Computed values

Task: estimate the BLYP result for Ni4PdAl3 (P4/mmm) (remark: doubtful: it includes the strain energy of another functional's geometry).
Answer: formation energy per atom -0.54 eV/atom

Task: estimate the DFT (PBEsol) result for Be3Cd3S2Se4 (P3m1).
Answer: formation energy per atom -0.60 eV/atom

Task: estimate the SCAN+rVV10 result for KNiCl3 (Pm-3m) (remark: not the ground state; doubtful).
Answer: formation energy per atom -1.40 eV/atom

Task: estimate the MACE-MPA-0 (machine-learned potential) result for MnPt4Cd3 (Pmmm).
Answer: formation energy per atom -0.33 eV/atom